gaseous Mo(SiH3)CpCl2; ωB97M-V//ωB97X-D3(BJ); ground-state spin multiplicity: 3
gaseous WBr3F2; ωB97M-V//ωB97X-D3(BJ); ground-state spin multiplicity: 2
gaseous MnCp(CO)(NCMe), name: (acetonitrile)(carbonyl)(cyclopentadienyl)manganese; ωB97M-V//ωB97X-D3(BJ) (remark: a ground state's spin is unsure); ground-state spin multiplicity: 3
gaseous Ru(OH)BrF4; ωB97M-V//ωB97X-D3(BJ) (remark: spin-contaminated); ground-state spin multiplicity: 3
gaseous V(N(CH3)2)3(CH3O); ωB97M-V//ωB97X-D3(BJ); ground-state spin multiplicity: 2
gaseous WBr4Cl; ωB97M-V//ωB97X-D3(BJ); ground-state spin multiplicity: 2
gaseous Co(cyclo[C(CH2CH2)CHCHCHCH])(EtCp); ωB97M-V//ωB97X-D3(BJ) (remark: a species has a lower, rearranged form); ground-state spin multiplicity: 3
gaseous Mo(CH3O)F4; ωB97M-V//ωB97X-D3(BJ); ground-state spin multiplicity: 2
gaseous Ru(OH)(SH)F4; ωB97M-V//ωB97X-D3(BJ) (remark: spin-contaminated); ground-state spin multiplicity: 3
gaseous V(CH3N(CH3)NH)Cl3; ωB97M-V//ωB97X-D3(BJ); ground-state spin multiplicity: 2
gaseous NiH(GeH3)Cl2; ωB97M-V//ωB97X-D3(BJ) (remark: spin-contaminated; a species has a lower, rearranged form); ground-state spin multiplicity: 1
gaseous Pt(OH)(dmap)⁺, cation of: (1-dimethylamino-2-propoxo)(hydroxo)platinum; ωB97M-V//ωB97X-D3(BJ); ground-state spin multiplicity: 2
gaseous Mo(CH3N(CH3)NH)F4; ωB97M-V//ωB97X-D3(BJ); ground-state spin multiplicity: 2